Computed values

MS0 predicts that Zr2Nb2Fe4As3P in Pm (remark: doubtful: it includes the strain energy of another functional's geometry) has an energy of mixing from ZrNbFe2P2 and ZrNbFe2As2 in the Pmn21 structure of 4.732 meV/atom.